Calculated properties

With PBEsol ΔSCF on HSE06 geometries, we obtain for a Si atom (bonded to 3 O at 1.61 to 1.63 Å and 1 Si at 2.38 Å; 1.3 Å from the defect's centre; 2.3 Å into the amorphous SiO2 from the SiO2/HfO2 interface nearest the channel's upper face) at an O vacancy (charge 0; 2.1 Å into the amorphous SiO2 from the SiO2/HfO2 interface nearest the channel's upper face) in a stack of film of HfO<sub>2</sub> on SiO<sub>2</sub>-covered Si(001) (remark: atoms' shifts narrowly missed their lab check; one small model of the interface; the frozen core made Si's shifts 12% too large in test molecules) a XPS binding-energy shift of Si 2p from the same atom's defect-free value of -0.56 eV, an initial-state contribution to the Si 2p core-level shift relative to the same atom without the defect of -0.15 eV and a core-hole screening contribution to the Si 2p shift with respect to the same atom in the absence of the defect of -0.41 eV.

With r2SCAN with semicore states, we obtain for a Ga atom (bonded to 4 O at 1.81 to 1.89 Å) in amorphous phase of In-Ga-Zn-O with 2:3:1 cation stoichiometry (defect-free, melt-quenched sample 6) (remark: such values missed their lab check; a learned potential made the glass) a gallium-71 quadrupolar coupling C_Q of -24.4 MHz.

Calculations on one impact of a neutral 50 eV Ar atom on a-Si<sub>3</sub>N<sub>4</sub> with F and NH after structural rearrangement (incident at 75° from the normal, on a line that passes 0.80 Å from H 0.7 Å above the top and 1.53 Å from N at the top, slab at 0 K, depths below the host's highest atom, negative above it) with r2SCAN molecular dynamics (remark: one trajectory, not a mean; a learned potential made the glass) yield a projectile depth after 27.3 fs of -1.48 Å, a projectile depth after 31.9 fs of -1.49 Å, a projectile depth after 41.2 fs of -1.53 Å, a projectile depth after 54.8 fs of -1.66 Å, a projectile depth after 67.2 fs of -2.20 Å and a projectile depth after 78.4 fs of -2.78 Å.

With RPBE, we obtain for H diffusion along the Σ13 (31-40)[0001] symmetric tilt grain boundary in hcp Ru (remark: the same calculation in r2SCAN missed its lab check) a substitutional H energy relative to the most stable H site there of 1.03 eV and an energy of the H interstitial relative to the lowest-energy H configuration there of 0.00 eV.

Calculations on tetragonal (P42/nmc) HfO2 with Sr on 3.12% of the cation sites and Ta on 6.25% of the cation sites (stress-free, one quasi-random Hf29Ta2SrO64 cell) with r2SCAN+rVV10 (remark: the tetragonal cell is distorted, and is tetragonal only on average) yield a crystal density of 10.373 g/cm³ and an effective IR-active phonon frequency of 259 cm-1.

With rev-vdW-DF2, we obtain for the band of the C-H stretch of CH3 bonded to N (2 modes per cell) at the reacting site after the step O-HfCl3* + Me2NNH2 → O-HfCl2(NHNMe2)* + HCl (earlier: HfCl4 binds at O-H and loses Cl as HCl) on α-cristobalite SiO2(101) with 4.9 single silanols per nm² (1.6 nm² cell) (remark: the product may have lower forms) an average bond length for the stretching mode of 1.100 Å.

Calculations on a Zn atom (neighbours O at 1.85, 1.90 and 1.95 Å; nearest metal Zn at 2.87 Å; 2.6 Å from the defect) at an O vacancy (charge +2; the missing O was bonded to 2 Ga and 2 Zn; nearest metals Zn at 2.1 Å, Ga at 2.2 Å, Ga at 2.5 Å, Zn at 2.6 Å and Zn at 3.1 Å) in non-crystalline Ga-Zn oxide of metal composition Ga:Zn = 1:2 with LAK ΔSCF on r2SCAN geometries (remark: not checked against measurements; a learned potential made the glass; includes a lasting rearrangement of the glass; without the cell's charged background, about 0.2 eV higher per unit of positive charge) yield a ΔE<sub>B</sub>(Zn 2p) with respect to the pristine-film Zn average of 0.65 eV.

With DFT (PBEsol), we obtain for B at the Σ9 (221)[1-10] symmetric tilt grain boundary in bcc W (one solute atom per 0.90 nm²) (remark: only its sign in r2SCAN was checked against measurements) a Δ(2γ_int) per solute atom in the Rice-Wang model, solute in the as-cleaved position (negative = embrittling) of 2.14 eV.

With DFT (r2SCAN), we obtain for an extra Mg atom in hydrogenated amorphous silicon carbonitride (SiCN:H) with 21% H (charge +2, mean over cells' lowest sites) (remark: this method missed its lab check; the glass is a bond-switching model; the guest binds to a flaw of the glass in some cells) a first-neighbour distance of the Mg atom of 2.02 Å.

Calculations on a B substitutional on Zn in ZnInGaO4 [R3m] (ordered model, charge +1) with PBEsol (partly with r2SCAN force constants) + T-matrix (remark: not checked against measurements; the defect's scattering is probably a little low; a charged defect's resonance can depend on the cell's size; the real, disordered material conducts heat much less well) yield a lowest-lying phonon scattering resonance frequency, phase-shift derived, sharp or broad of 2.4 THz.

With optB88-vdW//rev-vdW-DF2, we obtain for the surface reaction SiH<sub>3</sub>Cl* → SiH<sub>3</sub>* + Cl* over NiSi(111) (Ni/Si termination) at a Me-amd coverage of 1.9 per nm² (1.54 nm² cell, Me-amd: N,N'-dimethylacetamidinate) (remark: the same calculation in rev-vdW-DF2 missed its lab check on clean surfaces' barriers; an adsorbed state may be short-lived; the saddle has no imaginary mode on a rigid slab; the layer rearranges into a higher form than its reference, and a lower one may exist; the search may have missed a lower arrangement of the layer; a lower path, on which other bonds change too, may exist; the barrier may be too low, as DFT didn't follow the whole path; getting through the layer probably has a higher barrier) a barrier height from the adsorbed reactant to the transition state of 0.56 eV.

Calculations on an O atom (bonded to 1 In and 3 Zn; 3.81 Å from the defect) at interstitial H (charge +1; as a hydroxyl; nearest metals In at 2.5 Å, Zn at 2.5 Å, Zn at 2.6 Å, Zn at 2.8 Å and Zn at 2.8 Å) in non-crystalline In-Zn oxide of metal composition In:Zn = 1:5 with DFT (r2SCAN) (remark: not checked against measurements; a learned potential made the glass; includes a lasting rearrangement of the glass; without the cell's charged background, about 0.2 eV higher per unit of positive charge; with the core hole its sign may differ) yield an initial-state O 1s core-level shift (CLS) from the mean O binding energy in the defect-free film of 0.03 eV and an O 1s binding energy shift in the initial-state approximation, relative to the same atom without the defect of 0.25 eV.

With PBEsol on HSE06 geometries, we obtain for an In substitutional (InC) in cubic diamond (carbon) (charge 0, spin 1/2, about C3v symmetry, nucleus: C with 3 C at 1.49 Å and 1 In at 1.95 Å, with the most spin) an A<sub>iso</sub>(¹³C) of 31.1 MHz, an anisotropic ¹³C HFC A<sub>aniso</sub> (A∥ = A<sub>iso</sub> + 2A_aniso) of 41.9 MHz and an atomic spin population (Voronoi partitioning) of 0.338 electrons.

With TASK, we obtain for an As vacancy near the pseudomorphic Al<sub>0.25</sub>Ga<sub>0.75</sub>As/GaAs(001) interface (d = 0.7 Å from interface 1 into GaAs, NN: 4 Ga) (remark: one site in one model; a metastable level in HSE06; the defect moves or rebonds away from this site; not converged with the cell's size; the same calculation in HSE06 missed its lab check) a thermodynamic charge transition level ε(-1/-2) referenced to the GaAs valence band maximum of 1.02 eV and a thermodynamic charge transition level ε(-2/-3) referenced to the GaAs valence band maximum of 0.59 eV.

Calculations on the reaction cyclo[CH(SiI2)CHCHCHCH]* → (Cp)* + SiI2* on Si-terminated HfSi(210) (axes b < c < a) with harmonic transition-state theory on optB88-vdW//rev-vdW-DF2 (remark: the same calculation in rev-vdW-DF2 missed its lab check on barriers) yield a log10 k<sub>f</sub>(200 °C) in s⁻¹ of 8.7, a log10 k<sub>f</sub>(300 °C) in s⁻¹ of 9.5, a log10 k<sub>f</sub>(400 °C) in s⁻¹ of 10.0 and a base-10 logarithm of the per-site reverse rate constant in s⁻¹ at 300 °C and unit coverages of 6.5.

Calculations on an O atom (bonded to 1 Ga and 2 Zn; 3.21 Å from the defect) at interstitial H (charge +1; as a hydroxyl; nearest metals Zn at 2.3 Å, Ga at 2.5 Å, Ga at 2.6 Å, Zn at 2.7 Å and Ga at 3.1 Å) in amorphous phase of In-Ga-Zn-O with 1:3:6 cation stoichiometry with DFT (r2SCAN) (remark: such values missed their lab check; a learned potential made the glass) yield a ¹⁷O C_Q of -4.57 MHz and an EFG tensor asymmetry of 0.89.

With HSE06 on r2SCAN geometries, we obtain for a hydroxyl's H at interstitial H (charge -1; with two electrons trapped on metals) in amorphous phase of In-Ga-Zn-O with 10:1:1 cation stoichiometry (remark: such values missed their lab check, which had only other elements; a learned potential made the glass; most sites may ionize in a larger cell; some sites aren't minima in HSE06; most sites include a lasting rearrangement of the glass; most sites are probably less stable than at charge +1) a ²H C_Q magnitude (mean of 30 sites) of 0.245 MHz, a smallest absolute ²H quadrupole coupling constant C_Q among 30 sites of 0.155 MHz, a max abs(C_Q) for ²H over 30 sites of 0.293 MHz, a ²H NQCC (C_Q) magnitude scatter (1σ, N = 30 sites) of 0.036 MHz, a size of the quadrupole coupling C_Q of ²H, mean over the 7 sites where its O is bonded to 2 In of 0.227 MHz and a mean magnitude of the ²H quadrupolar coupling constant C_Q over the 3 sites whose O is bonded to 2 In and 1 Ga of 0.232 MHz.

Calculations on an O atom (bonded to 2 Al at 1.72 to 1.73 Å and 1 In at 2.24 Å; 2.9 Å from the defect's centre; 0.6 Å into the amorphous In3GaZn2O8 from the interface) at an O vacancy (charge 0; 1.2 Å into the amorphous Al2O3 from the interface) in a stack of amorphous Al2O3 on amorphous In3GaZn2O8 with HSE06 ΔSCF (remark: atoms' shifts narrowly missed their lab check; one small model of the interface) yield an O 1s core-electron binding energy shift (ΔCEBE), zeroed at the interior average of the amorphous In<sub>3</sub>GaZn<sub>2</sub>O<sub>8</sub> film without the defect of 0.02 eV.

With harmonic transition-state theory on rev-vdW-DF2, we obtain for the reaction MoO2Br2* → MoO2Br* + Br* on Mo(110) precovered with 14.3 Al per nm² (1.12 nm² cell) (remark: this method missed its lab check on clean surfaces' barriers; may be too fast, as any rise to the separated fragments isn't counted) a reactive sticking coefficient at 300 °C (log10) of 0.0.

Calculations on Na at the Cu/TiN coincidence phase boundary with (111) planes facing each other and N-terminated TiN (solute on an Cu site, 0.8 Å from the interface, 0.66 nm²/solute, 4:3 matched surface cells, rotated 30°, TiN strained by -2.4%/-2.4%) with DFT (r2SCAN) (remark: not checked against measurements; an idealized interface, with no sites tried inside the TiN; the two sides sheared, so it depends on the coverage) yield a solute segregation energy, referenced to a substitutional site in bulk Cu (negative values favour segregation) of -1.25 eV.

Calculations on an H on metal at an O vacancy holding one H (charge +1) in amorphous In-Ga oxide (In:Ga = 3:1) with LAK on r2SCAN geometries (remark: such values missed their lab check, which had only other elements; a learned potential made the glass; some sites aren't minima in HSE06; some sites include a lasting rearrangement of the glass) yield a ²H quadrupole coupling constant magnitude C_Q averaged over the 6 sites where the ²H bonds to 1 In and 1 Ga of 0.068 MHz.

Calculations on an unsupported 6-cation-layer ZrO<sub>2</sub> (001) slab cleaved from the monoclinic P21/c phase (adsorbate density 3 H<sub>2</sub>O/27 Å² on each face) with r2SCAN+rVV10 (remark: not checked against measurements; sensitive to the arrangement of H) yield an absolute difference in E<sub>vac</sub> between the top and bottom surfaces of 0.00 eV and a shift in bulk-based ionization potential from the bare-slab value (averaged over both surfaces) of -1.51 eV.

With r2SCAN + harmonic transition-state theory, we obtain for O diffusing interstitially in diniobium nitride [No. 162] (highest-D direction, (001) in-plane, exposed to H<sub>2</sub>O and H<sub>2</sub> each at 1 bar, Henrian behavior and no compound precipitation assumed) (remark: not checked against measurements; beyond the dilute limit, so only a formal value) a base-10 logarithm of the permeability in atoms per meter per second at 100 °C of 2.1, a base-10 logarithm of the permeability in atoms per meter per second at 400 °C of 10.1 and a base-10 logarithm of the permeability in atoms per meter per second at 800 °C of 14.0.

With PBEsol on HSE06 geometries, we obtain for a substitutional Sc impurity at the Al site (ScAl) in sapphire (aluminum oxide) (charge +1, spin 1/2, about C1 symmetry, nucleus: Al with 5 O at 1.78 to 1.97 Å, 2.4 Å from the atom with the most spin) (remark: the isotropic part lacks core polarization) an isotropic hyperfine parameter a for ²⁷Al of -6.04 MHz and a ²⁷Al anisotropic hyperfine constant b (A∥ = a + 2b) of 0.66 MHz.

Calculations on a substitutional Sr impurity at the Ga site (SrGa) in beta-gallium(III) oxide [No. 12] (charge +1, spin 1, on the Ga site with 6 O at a mean 2.00 Å, about Cs symmetry, nucleus: Ga with 4 O at 1.81 to 1.89 Å, 1.89 Å from the atom with the most spin, mean of 2 alike) with PBEsol on HSE06 geometries (remark: a lower, rearranged state exists) yield a ⁶⁹Ga quadrupole coupling constant of 19.4 MHz and an atomic spin population (Voronoi partitioning) of -0.001 electrons.

Calculations on a Zn atom (bonded to 4 O; 3.78 Å from the defect) at an O vacancy (charge +2; the missing O was bonded to 4 Zn; nearest metals Zn at 2.0 Å, Zn at 2.1 Å, Zn at 2.1 Å, Zn at 2.3 Å and Ga at 3.3 Å) in amorphous phase of In-Ga-Zn-O with 5:1:6 cation stoichiometry with HSE06 on r2SCAN geometries (remark: such values missed their lab check; a learned potential made the glass) yield a C_Q (e²qQ/h) of ⁶⁷Zn of 20.7 MHz.

Calculations on Ga on Si's site next to interstitial Mn in diamond cubic Si [Fd-3m] (net spin 5 μB at charge +1 and 4 μB at charge 0) with HISS + one-dimensional multiphonon theory with HSE06 coupling (remark: from an extrapolated curve; other routes probably dominate; such values missed their lab check badly, and real capture can be far faster) yield a direct MPE electron capture cross section at 300 K (initial charge +1) of 2.5e-14 cm².

With DFT (PBEsol), we obtain for K diffusing interstitially in sinoite (disilicon dinitride oxide) (path: the lowest for long-range travel along one line, charge +1) (remark: not checked against measurements) a migration energy ΔE<sub>m</sub> of 0.82 eV, a migration volume (positive if pressure raises the barrier) of 1.4 Å^3, a ∂E<sub>m</sub>/∂ε<sub>biax</sub> in the (001) plane, tensile strain positive of -28 meV/% and a strain derivative of the migration barrier for uniaxial stress along [100] (tensile strain positive) of 17 meV/%.

Calculations on gaseous NiF(dmamp) (name: (1-dimethylamino-2-methyl-2-propoxo)fluoronickel) with binary-encounter-Bethe (BEB) theory on G0W0 levels//ωB97X-D3(BJ) (remark: not checked against measurements) yield a Maxwellian electron-impact ionization rate coefficient at T<sub>e</sub> = 2 eV of 3.9e-16 m³/s, a Maxwellian electron-impact ionization rate coefficient at T<sub>e</sub> = 3 eV of 3.5e-15 m³/s, a Maxwellian electron-impact ionization rate coefficient at T<sub>e</sub> = 5 eV of 2.5e-14 m³/s and a Maxwellian electron-impact ionization rate coefficient at T<sub>e</sub> = 10 eV of 1.5e-13 m³/s.

Calculations on (CH<sub>3</sub>)<sub>3</sub>CNH<sub>2</sub> adsorbate on Rh(111) with a preadsorbed Me-amd density of 2.5 nm⁻² (1.57 nm² cell, Me-amd: N,N'-dimethylacetamidinate) with RPBE//rev-vdW-DF2 (remark: the same calculation in rev-vdW-DF2 missed its lab check on clean surfaces; the clean surface's cell may differ in width) yield a change in adsorption energy relative to the clean surface (positive = weaker binding) of 1.37 eV.

With r2SCAN+rVV10, we obtain for the etch step (*Si)3CH + OH(g) → (*Si)3C• + H2O(g) (OH• taking H) on 4H-SiC(000-1) with one H on each top C atom (in-plane supercell area: 0.98 nm2) (remark: on the hexagonally stacked one of this polytype's two terraces; the gas has taken charge in one state, which semilocal DFT tends to put too low) a zero-point correction to the adsorption energy before reaction of 0.03 eV.

With r2SCAN+rVV10, we obtain for the reaction H2S(g) → S(surface) + H2(g) on initially unpassivated, dimerized germanium (100) in the buckled p(2×2) structure, after adsorbing 3.1 sulfur atoms per nm² (in-plane supercell area: 1.28 nm2) (remark: this method missed its lab check on metals; a rebuilt layer, which a real surface needn't reach) a ΔE<sub>r</sub> averaged over coverage from 0 to this value of -0.96 eV.